Calculated properties

At the HSE06 at r²SCAN's lattice level, C on O's site next to S on O's site in alpha-quartz SiO2 [P3221] (charge +1, C1 symmetry) shows a C-S bond distance at the defect site of 1.758 angstrom.